Simulation summary

* tetragonal Sr2ScAg3Sn4 [P-4m2]: r²SCAN average Bader volume of Sr 21.0 Å3, average Bader volume of Sc 13.4 Å3, average Bader volume of Ag 26.0 Å3, average Bader volume of Sn 32.1 Å3